Simulation summary

With DFT-LDA, we obtain for tetragonal IrRb4O4 [I4/m] (remark: not the ground state; doubtful: it includes the strain energy of another functional's geometry) a heat of formation of -1.5 eV atom⁻¹.
With r2SCAN+D4, we obtain for a neutral gallium antisite on the thallium site (GaTl) in tetragonal GaTlLi2Se4 [I-4] (supercell size: 64 atoms, reference: pure elements) (remark: doubtful: it includes the strain energy of another functional's geometry) an E_f of -1.1 eV.